Calculated properties

## CaCdBr<sub>4</sub> (space group C2/m, no. 12)
DFT (r2SCAN) results
remark: doubtful: it includes the strain energy of another functional's geometry
formation enthalpy: -1.79 eV per atom

## VSi (space group Cmmm, no. 65), on the lattice of TiSi
LDA+SOC results
electronic DOS in a window of about ±0.2 eV centered on the Fermi energy: 1.032 states/eV per atom